## SrTaIr2Al [I-4m2]
GGA-PBEsol results
D(E) averaged from about 0.4 eV below to about 0.4 eV above E_F: 0.741 states/eV per atom

## SrMgPt2Zn [I-4m2], Y substituting for Sr, 1 in 5
MS-B86bl results
D(E) averaged from about 0.4 eV below to about 0.4 eV above E_F: 0.375 states/eV per atom